Q: What does r²SCAN ΔSCF on r²SCAN+rVV10 geometries give for a C atom (bonded to H, N and C, and to W of the surface; one of 2 alike) of intact adsorbed imidazole on pristine W(110) (coverage 0.88 × 10¹⁴ cm⁻²) (remark: not checked against measurements)?
A: The core-level C 1s binding-energy shift (relative to C bonded to H, C and N in gaseous imidazole, a mean over 2 such atoms, after adding the adsorbate-free surface's work function) is -1.48 eV, the initial-state part of the C 1s shift (relative to C bonded to H, C and N in gaseous imidazole, a mean over 2 such atoms, after adding the adsorbate-free surface's work function) is 1.86 eV and the final-state (screening) part of the C 1s shift (relative to C bonded to H, C and N in gaseous imidazole, a mean over 2 such atoms, after adding the adsorbate-free surface's work function) is -3.34 eV.